Simulation summary

Q: What does PBEsol at r2SCAN's lattice give for a complex of F at the N position and Li at the Ga position in wurtzite GaN (q = 0, point group Cs)?
A: The ⟨d(Li–N)⟩ (defect Li, 3 neighbors, 72-site cell, 1 k-point) is 1.973 angstrom and the ⟨d(F–Ga)⟩ (defect F, 3 neighbors, 72-site cell, 1 k-point) is 2.141 angstrom.